crystal; symmetry; case; method; remark; residual resistivity in the dilute limit [μΩ cm per at.%]
NiAl; Pm-3m; Al on Ni's site; RPBE + defect scattering theory; not checked against measurements; 2.69